## B2AsP [P-4m2], point defect Se_As
HSE results
remark: further charges may be stable
transition level above valence band (+1/0): 1.73 eV
transition level below conduction band (+1/0): 0.08 eV

## Sr(N3)2 (strontium azide) [Fddd], (011) facet, N termination above N, N and Sr, from the bulk band edges
r²SCAN results
ionization potential: 6.67 eV

## AlNa3S3 (100) [P2_1/c], S termination above Na
r²SCAN results
surface energy: 0.38 J/m2

## AuCu4Er (110) [F-43m], ErCu2Au termination above 2 Cu
r²SCAN results
work function: 3.53 eV

## β-silicon nitride [P6_3/m], Si_N-O_N pair
PBE0 results
remark: the host may rearrange around O_N(-1)
binding energy (positive if they attract) (O_N(-1) + Si_N(-1) → O_N–Si_N(-2)): 0.35 eV

## melilite-type MgBa2Ge2O7 (100), O termination above Ba, from the bulk band edges
HSE results
ionization potential: 7.87 eV

## Fe3N2 (010) [Pbcm], a half-occupied layer of N termination above Fe2N
r²SCAN results
tensile surface stress averaged over directions: 1.1 N/m

## murchisite (Cr5S6) [P-31c]
r²SCAN results
calculated band gap: 0.00 eV

## CrBaC [P4/nmm]
r²SCAN+rVV10 results
magnetic moment: 0.00 μB/atom

## TaBaF7 [Pa-3], point defect S_F, Wyckoff position 24d at (0.05, 0.12, 0.26), chemical potential limit that minimizes the defect formation energy
r²SCAN with HSE06 band edges results
remark: further charges may be stable
formation energy with Fermi level in mid gap: 2.64 eV

## quartz (silica) [P3_221], V_O-C_O pair
HSE results
remark: C_O–v_O(0) has rearranged away from the named sites
binding energy (positive if they attract) (C_O(0) + v_O(0) → C_O–v_O(0)): 0.99 eV

## Ta2.25Nb0.75Sn [Pm-3n], random alloy
r²SCAN results
volume: 18.6 Å³/atom

## PbZrO3 (lead zirconate) [Pbam], point defect Cl_O, Wyckoff 4f, x = 0, y = 0.5, z = 0.27, most favourable chemical potentials for this defect
r²SCAN with HSE06 band edges results
remark: further charges may be stable
formation energy with Fermi level at valence band top (charge +1): -0.10 eV
formation energy with Fermi level at valence band top (charge -1): 7.16 eV

## 8H-zinc sulfide, neutral point defect V_Zn, zinc-rich environment, lattice site 2b: x/a = 1/3, y/b = 2/3, z/c = 0.75
r²SCAN results
formation energy: 4.66 eV

## LaTlGeSe4 [Pbca], substitutional vanadium on the Ge site, growth conditions most conducive to defect formation
r²SCAN+rVV10 with HSE06 band edges results
formation energy with Fermi level at valence band top (charge +1): -0.22 eV
formation energy with Fermi level at valence band top (charge 0): 0.66 eV
formation energy with Fermi level at valence band top (charge -1): 1.83 eV

## FeCo2Si [Fm-3m], dilute Ga solute
r²SCAN results
remark: it replaces Si; with a chemical potential of -1.23 eV for the replaced atom
heat of solution from its element: -0.86 eV